rocksalt SrO was studied in optPBE-vdW, where its G_VRH equals 57.32 GPa, its Hill Young's modulus E_H equals 141.1 GPa, its elastic stiffness coefficient c11 equals 172.6 GPa, its elastic stiffness coefficient c12 equals 44.98 GPa and its elastic stiffness coefficient c44 equals 53.37 GPa. When SrO (Fm-3m) is measured, the shear modulus is 59 GPa (cubic, 293 K, polycrystal average from single-crystal data), the Young's modulus is 143 GPa (cubic, 293 K, polycrystal average from single-crystal data), the C11 is 160.1 GPa (cubic, single crystal, 300 K), the C12 is 45 GPa (NaCl type, single crystal, 298 K) and the C44 is 55.6 GPa (rocksalt). Al₄Ni₂PtIr (I4mm, no. 107) was studied in MACE-MPA-0 (machine-learned potential), where its wavenumber of the lowest-lying optical phonon at the Brillouin zone centre (negative if imaginary) equals 84.30 cm-1. MgSrO₄ (C2, no. 5) ((100) biaxial strain, ε = +0.5%) was studied in WC, where its effective mass of electrons equals 1.36 m_e. GaPt₄Y₄ (C2/m, no. 12) was studied in SevenNet-0 (machine-learned potential) (remark: without LO-TO splitting), where its highest optical phonon frequency at Γ equals 201 cm-1. C₅H₅NSe₃ (P1̄, no. 2) (same cell size and shape as C₅H₅NTe₃) was studied in HISS, where its theoretical minimum direct band gap equals 2.021 eV. Within MS2, RhSrO₆Br (P312, no. 149) is found to have an orientationally averaged effective hole mass (harmonic average) of 2.158 m_e. Within GGA-PBEsol, SnCaTe₂ (P4/mmm, no. 123) is found to have a G_VRH of 24.44 GPa, a Hill Young's modulus E_H of 61.79 GPa, an elastic stiffness coefficient c11 of 79.58 GPa, an elastic stiffness coefficient c12 of 44.73 GPa, an elastic stiffness coefficient c13 of 9.75 GPa and an elastic stiffness coefficient c33 of 105.6 GPa. Within PET-OMat-S (machine-learned potential), VLi₃O₄ (I4̄2m, no. 121) is found to have a bulk modulus B of 65 GPa. ZnPb₃STe₃ (R3m, no. 160) was studied in GGA-PBEsol, where its ΔE_f equals -0.24 eV/atom. Cr6GaGe (Pm-3) was studied in SCAN, where its density of states N(E) averaged over approximately E_F ± 0.2 eV equals 0.750 states/eV per atom. Ga4PAsSb2 (Cm) was studied in GGA-PBEsol, where its atomic volume equals 24.9 Å³/atom. Within r2SCAN+rVV10, AuZnBi (Cmcm) is found to have an atomic volume of 22.2 Å³/atom. Within r²SCAN, quaternary Heusler GaCoFeMn (F4̄3m, no. 216) ((001) biaxial strain, ε = -0.75%) is found to have a ρ of 8.065 g cm⁻³, a mean nearest-neighbour distance of 2.522 Å, a d_min(Mn–first shell) of 2.522 Å, a longest Mn bond length in the first coordination shell of 2.522 Å and a strain along the (001) plane normal of 3.922 %. GaHgLa (P6₃/mmc, no. 194) was studied in WC, where its density of states N(E) averaged over approximately E_F ± 0.2 eV equals 0.794 states/eV per atom. C₂H₈N₆NiS₂ (P2₁/c, no. 14) was studied in HSE, where its theoretical band gap equals 3.23 eV. Zn₂PbCaO₂S₂ (P3m1, no. 156) was studied in vdW-DF3-opt2, where its orientationally averaged effective hole mass (harmonic average) equals 0.511 m_e. Within PET-OMat-S (machine-learned potential), TiW₃Zr₂C₆ (P4mm, no. 99) is found to have an elastic stiffness coefficient c44 of 128.0 GPa, a Hill-averaged Poisson ratio of 0.262, a polycrystalline longitudinal elastic wave velocity v_l of 6.813 km s⁻¹, a transverse sound velocity v_t of the polycrystalline aggregate of 3.871 km s⁻¹ and a Debye temperature from elastic wave velocities of 572.6 K. Within r²SCAN, RuCo₃ (P6̄m2, no. 187) is found to have a magnetization M of 1.25 μB per atom. Mg2HgCdSe4 (P3m1) was studied in DD-PBE0, where its theoretical minimum direct band gap equals 1.333 eV. Ir₂Nb (Fd3̄m, no. 227) was studied in rSCAN, where its theoretical band gap equals 0.00 eV. Pb₃ZnS₃Se (R3m, no. 160) was studied in SevenNet-l3i5 (machine-learned potential), where its wavenumber of the lowest-lying optical phonon at the Brillouin zone centre (negative if imaginary) equals -27.86 cm-1. Within r²SCAN, SnCu₂MgTe₄ (Amm2, no. 38) is found to have a theoretical band gap of 0.00 eV. Zr2Au4Cd3 (C2/m) was studied in vdW-DF3-opt1, where its density of states N(E) averaged over approximately E_F ± 0.2 eV equals 0.447 states/eV per atom. Within HSE, LaLiO₂ (R3̄m, no. 166) is found to have a theoretical minimum direct band gap of 5.850 eV and an orientationally averaged effective hole mass (harmonic average) of 0.936 m_e.